Relaxed structures from a DFT study of Zr on Si's site near the interface of orthorhombic Hf0.5Zr0.5O2(100) on amorphous SiO2

They can include metastable forms and reference structures, such as a clean host or a free molecule. Learned potentials proposed many of the starting structures, and made any amorphous part.

A periodic cell (Hf25O174Si36Zr26, charge -2), relaxed in r2SCAN:
261
Lattice="11.3069 0 0 0.0483 11.343 0 0 0 25.8547" pbc="T T T"
O 8.581 5.887 0.003
O 9.642 7.986 0.028
O 6.732 1.044 0.14
O 2.81 6.027 0.211
O 4.903 7.662 0.247
O 7.226 8.831 0.232
O 9.299 1.886 0.301
O 0.296 6.777 0.318
O 4.836 4.11 0.414
O 2.457 10.962 0.393
Zr 2.411 1.881 0.946
Zr 9.084 4.111 1.003
Hf 1.05 4.978 0.997
Hf 3.542 9.347 1.147
Zr 11.285 8.613 1.188
Zr 4.624 5.846 1.308
Zr 6.841 10.687 1.294
Hf 5.887 2.776 1.379
Hf 8.195 7.406 1.432
Hf 10.473 0.619 1.45
O 8.813 10.734 1.717
O 4.238 1.577 1.756
O 10.906 3.652 1.84
O 6.569 6.196 1.869
O 1.845 8.433 1.883
O 2.028 3.432 2.421
O 5.319 10.081 2.424
O 0.956 1.097 2.462
O 7.682 3.307 2.455
O 8.888 5.611 2.588
O 9.91 7.927 2.567
O 6.478 1.02 2.731
O 3.229 5.592 2.701
O 4.149 7.924 2.675
O 11.049 10.243 2.666
O 0.694 6.1 2.925
O 5.285 4.001 3.009
O 7.474 8.701 2.955
O 3.013 10.686 3.01
O 9.786 1.599 3.115
Zr 4.604 0.507 3.634
Zr 0.268 2.853 3.643
Zr 7.054 5.114 3.678
Zr 2.424 7.328 3.656
Zr 9.281 9.704 3.732
Hf 7.944 1.81 4.041
Hf 3.434 4.076 4.044
Hf 10.303 6.304 4.031
Hf 5.645 8.589 3.989
Hf 1.26 10.884 3.992
O 3.476 1.981 4.431
O 10.33 4.241 4.507
O 5.814 6.537 4.467
O 1.229 8.803 4.48
O 8.074 11.1 4.508
O 0.514 1.285 5.046
O 5.063 10.342 5.047
O 7.294 3.558 5.084
O 2.755 5.814 5.147
O 9.574 8.101 5.061
O 1.678 3.562 5.223
O 8.479 5.839 5.21
O 6.179 1.3 5.32
O 3.933 8.09 5.252
O 10.717 10.4 5.251
O 4.693 4.236 5.714
O 0.204 6.519 5.702
O 6.966 8.802 5.673
O 2.489 11.075 5.701
O 9.175 2.004 5.751
Zr 2.319 1.804 6.296
Zr 9.111 4.084 6.308
Zr 4.588 6.345 6.298
Zr 0.081 8.638 6.276
Zr 6.86 10.889 6.302
Hf 10.376 0.632 6.624
Hf 8.125 7.414 6.607
Hf 3.654 9.674 6.627
Hf 5.868 2.871 6.683
Hf 1.372 5.127 6.674
O 6.461 6.198 7.096
O 1.953 8.528 7.099
O 8.709 10.817 7.142
O 4.164 1.716 7.174
O 10.972 3.958 7.154
O 0.851 1.112 7.627
O 9.908 7.938 7.643
O 7.647 3.415 7.742
O 3.171 5.628 7.717
O 5.42 10.219 7.687
O 8.823 5.668 7.836
O 11.059 10.208 7.813
O 2.016 3.384 7.938
O 4.318 7.967 7.854
O 6.552 1.144 7.972
O 0.768 6.271 8.332
O 7.523 8.555 8.321
O 9.769 1.749 8.412
O 5.246 3.95 8.421
O 3.072 10.814 8.358
Zr 6.973 5.21 8.916
Zr 2.533 7.419 8.861
Zr 9.216 9.738 8.875
Zr 4.754 0.632 8.967
Zr 0.183 2.89 8.955
Hf 1.225 10.856 9.139
Hf 10.227 6.422 9.181
Hf 3.438 4.038 9.349
Hf 5.719 8.71 9.299
Hf 7.942 1.935 9.359
O 1.246 8.789 9.609
O 5.718 6.612 9.685
O 10.325 4.362 9.823
O 8.265 11.275 9.937
O 3.517 1.958 9.954
O 0.587 1.223 10.164
O 9.647 8.162 10.232
O 2.747 5.829 10.278
O 10.722 10.389 10.336
O 5.141 10.454 10.313
O 8.441 6.006 10.416
O 7.285 3.712 10.456
O 3.924 8.208 10.527
O 1.619 3.561 10.646
O 6.201 1.457 10.653
O 7.068 8.961 10.938
O 0.063 6.567 11.003
O 9.196 2.216 11.131
O 4.671 4.292 11.069
O 2.289 10.86 11.087
Zr 4.498 6.405 11.437
Zr 0.216 8.681 11.395
Zr 2.194 1.584 11.52
Zr 9.051 4.289 11.503
Hf 10.093 0.454 11.644
Zr 6.816 10.973 11.679
Hf 8.312 7.587 11.834
Hf 1.275 5.285 11.855
Hf 5.943 3.061 12.117
O 6.442 6.403 12.156
Hf 3.448 9.55 12.207
O 1.913 8.265 12.263
O 10.887 4.03 12.549
O 8.562 11.123 12.566
O 0.288 1.517 12.683
O 3.531 1.012 12.946
O 3.059 5.816 12.854
O 9.985 8.224 12.87
O 11.133 10.364 12.88
O 8.822 5.864 13.021
O 5.24 10.407 13.091
O 6.152 1.292 13.174
O 4.671 7.79 13.151
O 1.922 3.322 13.28
O 7.475 3.853 13.27
Si 0.309 2.922 13.447
Si 6.158 7.294 13.546
O 7.351 8.337 13.531
O 4.57 3.437 13.615
Si 4.842 0.517 13.768
O 0.843 5.908 13.79
Si 10.493 9.332 13.951
O 2.825 9.907 14.111
Si 7.836 5.212 14.15
Si 2.329 6.15 14.325
Si 3.187 3.537 14.389
O 6.517 6.092 14.626
O 0.438 8.77 14.794
O 11.115 2.756 14.936
Si 2.016 8.97 15.114
O 9.39 9.727 15.054
O 2.906 4.904 15.203
O 2.646 7.472 15.178
O 4.772 0.671 15.408
O 2.839 2.354 15.464
O 8.703 5.037 15.511
O 0.497 0.363 16.041
Si 11.12 1.802 16.234
Si 4.085 1.827 16.336
O 9.647 7.412 16.352
O 5.008 3.171 16.496
Si 9.406 9.018 16.516
O 9.555 1.56 16.596
O 1.976 9.601 16.634
Si 9.429 5.856 16.708
O 10.796 5.063 17.078
Si 0.739 10.505 17.137
O 7.47 3.094 17.161
O 7.995 9.277 17.261
O 10.651 9.684 17.34
O 0.524 2.659 17.412
Si 6.027 3.594 17.666
Si 8.656 2.208 17.765
O 3.693 1.392 17.859
Si 11.023 3.858 18.143
O 6.099 5.16 18.071
O 8.617 5.773 18.103
O 7.962 1.032 18.629
O 9.624 3.178 18.644
O 1.085 11.216 18.557
Zr 6.879 9.175 18.89
O 5.58 2.78 18.991
Si 7.29 5.804 18.994
Si 4.265 1.896 19.311
O 4.928 9.158 19.286
O 0.544 4.369 19.401
O 7.052 7.338 19.393
O 1.032 6.974 19.792
O 10.088 0.303 19.856
Si 8.502 0.373 20.011
Si 0.296 11.026 19.954
O 4.759 0.614 20.144
O 0.149 9.441 20.17
O 7.829 10.288 20.192
O 3.275 2.738 20.298
O 7.445 4.975 20.377
Si 1.055 5.477 20.425
Si 1.163 8.32 20.695
O 2.67 8.894 20.659
Si 4.283 8.881 20.738
O 2.571 5.171 20.851
O 0.999 0.413 21.164
O 8.169 1.363 21.218
O 5.015 4.445 21.153
Si 3.504 3.973 21.37
O 4.831 7.519 21.419
Si 4.678 0.258 21.731
Si 6.509 4.699 21.674
O 0.14 5.465 21.757
O 4.811 10.005 21.79
O 0.67 7.999 22.191
O 3.284 0.719 22.339
O 7.054 3.397 22.434
O 5.881 1 22.502
Si 7.276 1.81 22.46
Si 1.695 0.73 22.575
O 6.442 5.94 22.705
Si 0.309 6.596 22.915
Si 5.315 7.089 22.907
O 3.282 3.718 22.958
O 1.302 2.189 23.154
O 10.246 6.666 23.732
O 6.032 8.296 23.735
O 1.33 10.954 23.676
O 8.13 1.483 23.79
O 4.041 6.616 23.756
O 1.557 6.287 23.865
Si 2.447 2.907 24.114
Si 2.762 6.974 24.731
O 3.273 1.788 24.918
O 2.621 8.512 25.181
Si 7.922 1.914 25.314
Si 10.118 6.422 25.337
Si 5.818 8.702 25.275
Si 1.165 11.111 25.269
O 1.83 3.636 25.465
O 10.639 4.788 25.578
O 7.407 3.405 25.678
O 5.165 10.127 25.674
O 0.587 1.232 25.777
O 11.209 10.26 25.85

A periodic cell (Hf25O174Si36Zr26, charge +3, net moment 1 μB), relaxed in r2SCAN:
261
Lattice="11.3069 0 0 0.0483 11.343 0 0 0 25.8547" pbc="T T T"
O 8.625 5.894 0.025
O 9.657 8.007 0.02
O 11.204 10.294 0.031
O 6.739 1.1 0.14
O 2.778 6.01 0.095
O 4.697 7.81 0.241
O 9.304 1.919 0.309
O 0.327 6.803 0.295
O 7.141 8.825 0.272
O 2.491 10.961 0.318
O 4.855 4.199 0.427
Zr 9.107 4.125 1.009
Zr 2.363 1.856 1.073
Hf 1.063 5.036 1.065
Zr 11.299 8.622 1.184
Zr 4.602 5.953 1.252
Zr 6.857 10.749 1.266
Hf 10.459 0.633 1.44
Hf 5.899 2.838 1.357
Hf 8.2 7.432 1.41
Hf 3.643 9.548 1.354
O 4.242 1.594 1.745
O 1.938 8.478 1.748
O 8.81 10.747 1.707
O 10.934 3.678 1.876
O 6.536 6.257 1.855
O 0.956 1.099 2.478
O 7.686 3.345 2.461
O 2.037 3.414 2.468
O 5.371 10.139 2.481
O 3.175 5.61 2.604
O 8.862 5.644 2.612
O 9.921 7.948 2.564
O 6.494 1.073 2.733
O 4.178 7.969 2.745
O 11.052 10.259 2.682
O 0.687 6.153 2.895
O 5.292 4.022 3.032
O 7.506 8.691 2.997
O 3.04 10.752 3.014
O 9.796 1.617 3.123
Zr 2.441 7.348 3.65
Zr 4.683 0.579 3.691
Zr 0.247 2.875 3.682
Zr 7.049 5.136 3.67
Zr 9.287 9.718 3.734
Hf 7.964 1.846 4.04
Hf 3.452 4.109 4.022
Hf 10.283 6.343 4.032
Hf 5.697 8.609 4.033
Hf 1.255 10.905 4.018
O 3.507 2.015 4.453
O 10.343 4.274 4.525
O 5.841 6.556 4.494
O 1.261 8.817 4.453
O 8.088 11.122 4.522
O 0.522 1.297 5.053
O 7.309 3.589 5.085
O 2.78 5.839 5.094
O 9.582 8.122 5.068
O 5.078 10.376 5.074
O 1.698 3.574 5.242
O 8.493 5.855 5.236
O 6.178 1.327 5.32
O 3.963 8.105 5.301
O 10.748 10.403 5.271
O 4.691 4.269 5.722
O 0.225 6.552 5.686
O 6.976 8.839 5.717
O 2.499 11.097 5.71
O 9.188 2.037 5.761
Zr 2.34 1.824 6.314
Zr 9.121 4.11 6.329
Zr 4.606 6.365 6.313
Zr 0.096 8.648 6.288
Zr 6.876 10.927 6.32
Hf 10.385 0.656 6.634
Hf 8.147 7.441 6.619
Hf 3.681 9.704 6.648
Hf 5.877 2.916 6.688
Hf 1.381 5.154 6.658
O 6.464 6.238 7.117
O 1.95 8.587 7.125
O 4.169 1.753 7.208
O 10.973 4.002 7.173
O 8.708 10.847 7.17
O 0.858 1.147 7.614
O 9.928 7.966 7.646
O 7.653 3.453 7.739
O 3.162 5.676 7.68
O 5.454 10.25 7.729
O 11.061 10.232 7.828
O 2.02 3.413 7.946
O 8.816 5.709 7.866
O 4.308 8 7.881
O 6.555 1.182 7.975
O 0.779 6.295 8.327
O 7.549 8.561 8.348
O 9.796 1.776 8.425
O 5.268 3.988 8.424
O 3.102 10.852 8.37
Zr 6.982 5.244 8.943
Zr 2.535 7.433 8.879
Zr 9.237 9.753 8.894
Zr 4.785 0.653 9.001
Zr 0.208 2.92 8.973
Hf 1.249 10.875 9.132
Hf 10.255 6.441 9.206
Hf 5.74 8.722 9.318
Hf 7.965 1.95 9.362
Hf 3.459 4.054 9.363
O 5.732 6.647 9.683
O 1.277 8.805 9.666
O 10.379 4.402 9.866
O 3.57 1.991 9.998
O 8.291 11.287 9.956
O 0.634 1.246 10.135
O 9.669 8.178 10.243
O 2.772 5.835 10.253
O 10.74 10.41 10.346
O 7.338 3.719 10.421
O 8.467 5.999 10.425
O 5.084 10.463 10.39
O 3.907 8.219 10.533
O 6.224 1.457 10.636
O 1.647 3.549 10.638
O 7.071 8.988 10.942
O 0.145 6.627 11.018
O 2.285 10.892 11.046
O 9.2 2.222 11.145
O 4.712 4.319 11.056
Zr 0.175 8.741 11.416
Zr 2.213 1.577 11.529
Zr 9.063 4.3 11.539
Zr 4.505 6.416 11.466
Hf 10.088 0.46 11.669
Zr 6.854 10.987 11.715
Hf 1.263 5.253 11.866
Hf 8.294 7.583 11.86
Hf 5.937 3.05 12.12
O 6.446 6.417 12.144
Hf 3.607 9.672 12.1
O 2.005 8.398 12.337
O 10.895 3.997 12.546
O 0.316 1.488 12.641
O 8.58 11.121 12.602
O 3.049 5.812 12.824
O 3.556 0.837 12.9
O 9.975 8.209 12.853
O 11.12 10.326 12.897
O 8.816 5.834 13.026
O 4.68 7.799 13.131
O 6.166 1.276 13.159
O 7.464 3.846 13.227
O 5.31 10.367 13.158
O 1.922 3.261 13.275
Si 0.304 2.876 13.455
O 7.362 8.321 13.536
O 4.525 3.331 13.556
Si 6.156 7.29 13.562
Si 4.885 0.495 13.802
O 0.856 5.864 13.781
O 2.674 9.792 13.95
Si 10.465 9.293 13.983
Si 7.818 5.185 14.168
Si 2.344 6.09 14.329
Si 3.18 3.457 14.407
O 6.487 6.062 14.604
O 0.409 8.648 14.763
O 11.06 2.657 14.904
Si 1.968 8.869 15.1
O 9.382 9.694 15.08
O 2.936 4.846 15.179
O 2.673 7.418 15.158
O 4.761 0.629 15.419
O 2.825 2.269 15.453
O 8.658 4.976 15.516
O 0.469 0.276 16.024
Si 11.073 1.706 16.219
O 9.611 7.351 16.305
Si 4.061 1.775 16.376
O 4.971 3.125 16.499
Si 9.404 8.952 16.541
O 9.514 1.463 16.571
O 2.002 9.582 16.558
Si 9.412 5.803 16.708
O 10.781 4.992 17.012
Si 0.743 10.437 17.135
O 7.426 2.974 17.151
O 8.018 9.245 17.295
O 10.693 9.565 17.338
O 0.503 2.577 17.36
Si 6.012 3.533 17.672
Si 8.635 2.119 17.757
O 3.66 1.342 17.887
O 6.114 5.1 18.044
Si 11.003 3.786 18.079
O 8.628 5.731 18.113
O 9.607 3.119 18.593
O 1.097 11.107 18.563
O 8.002 0.933 18.653
O 5.546 2.741 19.006
Si 7.283 5.762 18.983
Zr 6.949 9.157 18.955
Si 4.209 1.896 19.335
O 0.562 4.306 19.306
O 5.003 9.295 19.333
O 7.017 7.291 19.376
O 0.885 6.967 19.71
O 10.16 0.342 19.954
Si 0.337 10.993 19.986
Si 8.559 0.342 20.058
O 4.641 0.655 20.256
O 3.21 2.799 20.262
Si 0.95 5.462 20.316
O 0.137 9.435 20.327
O 7.938 10.236 20.269
O 7.425 4.931 20.371
O 2.67 8.787 20.513
Si 1.162 8.252 20.667
Si 4.264 8.919 20.708
O 2.462 5.243 20.831
O 1.172 0.392 21.121
O 4.946 4.554 21.111
O 8.156 1.374 21.214
Si 3.441 4.06 21.281
O 4.886 7.578 21.377
Si 6.458 4.696 21.644
O 11.274 5.401 21.613
Si 4.632 0.271 21.825
O 4.582 10.019 21.872
O 0.847 7.817 22.201
Si 7.25 1.796 22.446
O 6.895 3.358 22.419
Si 1.704 0.73 22.578
O 3.319 0.846 22.577
O 5.919 0.884 22.568
O 6.436 5.938 22.697
Si 0.258 6.435 22.815
Si 5.326 7.1 22.844
O 3.212 3.775 22.885
O 1.235 2.169 23.194
O 3.995 6.585 23.623
O 1.472 5.879 23.747
O 10.258 6.638 23.717
O 1.305 10.953 23.676
O 8.147 1.55 23.78
O 5.953 8.295 23.771
Si 2.378 2.989 24.005
Si 2.651 6.695 24.49
O 3.359 2.006 24.933
O 2.251 8.278 24.863
Si 7.934 1.964 25.292
Si 10.148 6.436 25.318
Si 5.735 8.754 25.284
Si 1.146 11.126 25.26
O 1.909 3.57 25.496
O 10.694 4.798 25.62
O 7.422 3.45 25.701
O 5.151 10.212 25.725
O 0.619 1.253 25.801

A periodic cell (Hf25O174Si36Zr26, charge +4), relaxed in r2SCAN:
261
Lattice="11.3069 0 0 0.0483 11.343 0 0 0 25.8547" pbc="T T T"
O 8.63 5.873 0.031
O 9.668 7.976 0.019
O 11.225 10.28 0.021
O 2.8 6.022 0.142
O 6.732 1.08 0.151
O 9.297 1.911 0.329
O 0.308 6.784 0.333
O 4.891 7.705 0.261
O 7.236 8.837 0.251
O 2.498 10.999 0.343
O 4.836 4.153 0.419
Zr 2.387 1.871 0.987
Zr 9.088 4.093 1.027
Hf 1.07 5.009 1.066
Zr 11.309 8.631 1.188
Hf 3.596 9.406 1.185
Zr 4.634 5.892 1.293
Zr 6.848 10.717 1.263
Hf 10.469 0.62 1.436
Hf 5.893 2.794 1.359
Hf 8.203 7.413 1.431
O 8.812 10.732 1.727
O 4.234 1.591 1.761
O 10.916 3.68 1.877
O 6.576 6.206 1.872
O 1.877 8.468 1.88
O 5.343 10.095 2.43
O 0.95 1.093 2.468
O 7.675 3.321 2.467
O 2.028 3.41 2.451
O 3.168 5.592 2.625
O 8.877 5.618 2.623
O 9.92 7.935 2.557
O 6.48 1.042 2.739
O 4.168 7.926 2.702
O 11.055 10.242 2.683
O 0.693 6.132 2.936
O 5.282 4.039 3.008
O 7.495 8.673 2.991
O 3.028 10.704 2.992
O 9.794 1.607 3.124
Zr 4.63 0.526 3.638
Zr 0.256 2.847 3.661
Zr 7.055 5.117 3.679
Zr 2.437 7.334 3.655
Zr 9.287 9.706 3.724
Hf 7.956 1.817 4.036
Hf 3.442 4.087 4.015
Hf 10.297 6.319 4.033
Hf 5.669 8.598 3.996
Hf 1.27 10.887 3.992
O 3.504 1.992 4.454
O 10.349 4.252 4.538
O 5.831 6.542 4.484
O 1.262 8.807 4.496
O 8.087 11.1 4.526
O 0.529 1.278 5.054
O 7.311 3.562 5.084
O 2.778 5.813 5.111
O 9.582 8.103 5.064
O 5.077 10.351 5.059
O 1.694 3.556 5.244
O 8.486 5.835 5.241
O 6.181 1.305 5.331
O 3.949 8.088 5.287
O 10.733 10.391 5.272
O 4.7 4.252 5.714
O 0.217 6.538 5.711
O 6.967 8.818 5.708
O 2.508 11.086 5.707
O 9.188 2.018 5.766
Zr 2.339 1.807 6.297
Zr 9.132 4.09 6.315
Zr 4.605 6.346 6.293
Zr 0.092 8.64 6.279
Zr 6.873 10.904 6.297
Hf 10.392 0.642 6.62
Hf 8.147 7.428 6.598
Hf 3.68 9.689 6.634
Hf 5.888 2.897 6.669
Hf 1.384 5.137 6.652
O 6.463 6.228 7.115
O 4.168 1.75 7.22
O 10.975 3.989 7.189
O 1.943 8.594 7.155
O 8.705 10.84 7.173
O 0.859 1.135 7.622
O 7.657 3.443 7.737
O 3.165 5.662 7.683
O 9.915 7.963 7.65
O 5.449 10.242 7.731
O 11.065 10.218 7.839
O 8.824 5.697 7.865
O 4.306 7.988 7.877
O 6.557 1.171 7.974
O 2.023 3.4 7.95
O 0.782 6.297 8.334
O 9.803 1.765 8.436
O 5.276 3.978 8.423
O 7.546 8.553 8.351
O 3.107 10.849 8.371
Zr 6.982 5.234 8.922
Zr 2.526 7.422 8.865
Zr 9.235 9.752 8.875
Zr 4.782 0.664 8.97
Zr 0.209 2.912 8.967
Hf 1.256 10.873 9.125
Hf 10.255 6.44 9.194
Hf 7.965 1.944 9.344
Hf 3.466 4.051 9.345
Hf 5.744 8.707 9.289
O 5.737 6.65 9.683
O 1.312 8.81 9.734
O 10.415 4.421 9.888
O 3.585 1.984 10.02
O 8.284 11.275 9.963
O 0.638 1.235 10.155
O 2.779 5.824 10.244
O 9.677 8.177 10.247
O 7.345 3.714 10.415
O 8.468 5.993 10.414
O 10.735 10.408 10.356
O 5.066 10.462 10.408
O 3.892 8.217 10.546
O 6.234 1.452 10.627
O 1.658 3.532 10.633
O 7.053 8.991 10.945
O 0.194 6.675 11.038
O 2.3 10.896 11.038
O 9.202 2.217 11.143
O 4.719 4.323 11.057
Zr 0.138 8.761 11.411
Zr 2.217 1.582 11.53
Zr 9.062 4.296 11.534
Zr 4.508 6.406 11.457
Hf 10.104 0.478 11.675
Zr 6.897 11.003 11.704
Hf 1.25 5.23 11.836
Hf 8.265 7.568 11.831
Hf 3.736 9.749 11.974
Hf 5.953 3.048 12.096
O 6.439 6.406 12.148
O 10.897 3.982 12.519
O 2.043 8.611 12.613
O 8.599 11.132 12.617
O 0.316 1.478 12.674
O 3.011 5.853 12.797
O 9.922 8.218 12.827
O 3.542 0.728 12.91
O 11.107 10.307 12.919
O 8.815 5.831 13.012
O 6.171 1.266 13.138
O 4.673 7.798 13.136
O 7.465 3.843 13.228
O 5.33 10.35 13.173
O 1.924 3.245 13.266
Si 0.299 2.884 13.459
O 4.508 3.27 13.518
O 7.351 8.316 13.529
Si 6.146 7.281 13.567
O 2.379 9.572 13.703
Si 4.903 0.492 13.804
O 0.837 5.82 13.774
Si 10.377 9.288 13.973
Si 7.83 5.183 14.169
Si 2.323 6.049 14.314
Si 3.185 3.424 14.396
O 6.494 6.057 14.607
O 0.273 8.549 14.774
O 11.041 2.741 14.909
O 2.966 4.828 15.147
Si 1.811 8.764 15.112
O 9.314 9.713 15.074
O 2.608 7.382 15.174
O 4.773 0.632 15.417
O 2.823 2.247 15.446
O 8.687 5.005 15.51
O 0.433 0.364 15.974
Si 11.04 1.791 16.225
O 9.57 7.393 16.347
Si 4.064 1.775 16.381
O 1.965 9.67 16.421
O 4.955 3.139 16.489
O 9.487 1.534 16.577
Si 9.372 8.999 16.552
Si 9.396 5.835 16.73
O 10.775 5.059 17.069
Si 0.721 10.53 17.076
O 7.406 3.043 17.159
O 7.999 9.303 17.318
O 10.693 9.632 17.282
O 0.48 2.64 17.373
Si 5.978 3.569 17.676
Si 8.607 2.181 17.772
O 3.66 1.338 17.884
Si 10.989 3.838 18.127
O 6.057 5.136 18.063
O 8.575 5.74 18.107
O 1.127 11.192 18.489
O 9.584 3.171 18.614
O 7.968 0.995 18.663
O 5.519 2.762 18.999
Si 7.241 5.781 18.997
Zr 6.925 9.188 18.976
Si 4.207 1.886 19.341
O 4.97 9.256 19.335
O 0.536 4.325 19.374
O 7.021 7.318 19.388
O 0.933 6.966 19.722
O 10.168 0.371 19.849
Si 0.351 11.038 19.91
Si 8.573 0.373 20.037
O 0.157 9.46 20.121
O 4.681 0.628 20.218
O 3.204 2.753 20.295
O 7.944 10.271 20.255
O 7.401 4.948 20.376
Si 1.021 5.474 20.357
Si 1.133 8.3 20.624
O 2.662 8.808 20.593
Si 4.264 8.902 20.737
O 2.557 5.237 20.772
O 1.144 0.372 21.109
O 8.231 1.373 21.236
O 4.976 4.433 21.185
Si 3.445 4.019 21.316
O 4.88 7.549 21.396
Si 6.483 4.667 21.678
O 0.131 5.438 21.715
Si 4.666 0.264 21.797
O 4.66 10.009 21.867
O 0.645 7.993 22.136
O 3.327 0.821 22.5
O 5.939 0.921 22.527
Si 7.3 1.789 22.453
O 7.015 3.366 22.451
Si 1.716 0.714 22.559
O 6.434 5.914 22.719
Si 0.279 6.588 22.836
O 3.135 3.813 22.914
Si 5.354 7.102 22.869
O 1.245 2.138 23.192
O 10.238 6.643 23.705
O 4.041 6.682 23.72
O 6.066 8.29 23.74
O 1.339 10.931 23.665
O 8.16 1.495 23.802
O 1.518 6.301 23.826
Si 2.362 2.969 24.047
Si 2.742 6.961 24.642
O 3.316 1.993 24.955
O 2.569 8.469 25.236
Si 1.167 11.12 25.243
Si 7.931 1.939 25.301
Si 10.14 6.416 25.293
Si 5.835 8.711 25.26
O 1.75 3.653 25.455
O 10.677 4.792 25.607
O 7.413 3.426 25.705
O 5.184 10.141 25.682
O 0.605 1.242 25.783
